Calculated properties

Q: What does r2SCAN with half a core hole give for an O atom (neighbours Ga at 1.84 Å (which has 4 O), Zn at 1.88 Å (3 O), In at 2.15 Å (5 O); 2.98 Å from the defect) at an O vacancy (charge +2; the missing O was bonded to 1 In, 1 Ga and 1 Zn; nearest metals In at 2.2 Å, Zn at 2.2 Å, Ga at 2.8 Å, Zn at 3.1 Å and In at 3.5 Å) in InGaZnO4 (amorphous, low density, 5.24 g/cm³) (remark: such values missed their lab check; a learned potential made the glass; includes a lasting rearrangement of the glass)?
A: The O K-edge onset energy relative to that of the same atom in the defect-free cell is 0.32 eV and the O K-edge NEXAFS centroid shift referenced to the same atom without the defect is 0.09 eV.